We ran HSE06-D3(BJ)//r2SCAN+rVV10 on (cyclopentadienyl)indium adsorbed on a full inhibitor layer of (dimethylamino)trimethylsilane (bound by SiMe3(NMe2) + H* → SiC3H9* + C2H7N; 2.8 per nm²), less one molecule per cell, on amorphous SiO2 with 4.1 OH/nm² (1.45 nm² cell) (remark: not checked against measurements; one patch of a glass that a learned potential made; the slab has a lower form) and found that its molecular adsorption energy (negative if bound) is -0.66 eV.